Simulation summary

Crystal & System & Method & Harmonic wavenumber of the highest-frequency mode [cm^-1] \\
\hline
aqueous [Ni(C2H4N4)(H2O)5]²⁺ & octahedral, triplet, ligand bound by 1 ring N, protonated at ring N; ligand, in any protonation state: 3-amino-1,2,4-triazole & B3LYP-D4/C-PCM with no outer waters & 3825 \\
[SbCl$_2$(OH)$_3$]²⁻ dissolved in water & roughly square pyramidal, singlet & B3LYP-D4/C-PCM with no outer waters & 3734 \\
water-solvated [Hf(C$_2$H$_5$O$_2$)(OH)$_3$(H$_2$O)] complex & distorted octahedral, singlet, ligand bound by 1 alcohol O and 1 alcohol OH, protonated at coordinated alcohol O; ligand, in any protonation state: ethylene glycol & B3LYP-D4/C-PCM with no outer waters & 3853 \\
dication [Mn(NH$_3$)$_2$(H$_2$O)$_4$]²⁺ in water & octahedral, sextet & B3LYP-D4/C-PCM with no outer waters & 3832 \\
[Pb(OH)(H$_2$O)$_4$]+ (solvent: water) & roughly square pyramidal, singlet & B3LYP-D4/C-PCM with no outer waters & 3841 \\
[VF$_5$(H$_2$O)]²⁻ dissolved in water & octahedral, triplet & B3LYP-D4/C-PCM with no outer waters & 3825 \\
dication [Co(CH$_4$N$_2$O)(H$_2$O)$_5$]²⁺ in water & octahedral, quartet, ligand bound by 1 carbonyl O; ligand, in any protonation state: urea & B3LYP-D4/C-PCM with no outer waters & 3827 \\
[WO(OH)3(H2O)2](aq) & spin doublet, distorted octahedral coordination & B3LYP-D4/C-PCM with no outer waters & 3831 \\
[Rh(OH)$_2$(H$_2$O)$_4$]+ (solvent: water) & octahedral, singlet & B3LYP-D4/C-PCM with no outer waters & 3794 \\
water-solvated [In(C$_3$H$_2$O$_4$)(OH)(H$_2$O)$_3$] complex & octahedral, singlet, ligand bound by 2 carboxyl O; ligand, in any protonation state: malonate & B3LYP-D4/C-PCM with no outer waters & 3813 \\
[Co(CHN$_4$)(H$_2$O)$_5$]+ (solvent: water) & octahedral, quartet, ligand bound by 1 ring N; ligand, in any protonation state: tetrazolate & B3LYP-D4/C-PCM with no outer waters & 3827 \\
[TiOCl$_4$]²⁻ dissolved in water & square pyramidal, singlet & B3LYP-D4/C-PCM with no outer waters & 960 \\